| Compound | System | Method | Remark | Bader charge of the reacting Hf atom at the transition state [e] | Bader charge of the reacting O atom at the transition state [e] | Bader charge of the reacting Cl atom at the transition state [e] | Bader charge of the reacting H atom at the transition state [e] |
|---|---|---|---|---|---|---|---|
| bare monoclinic HfO2(-111) | etch step *HfCl + HCl(g) → *HfCl-Cl + H (on 1 O), where Cl is shared with Hf (HCl splitting its H-Cl bond; once the site has reacted with 1 HCl), 1.31 nm² cell | r²SCAN+rVV10 | the saddle covers only a later part of the step | 2.70 | -1.32 | -0.72 | 0.62 |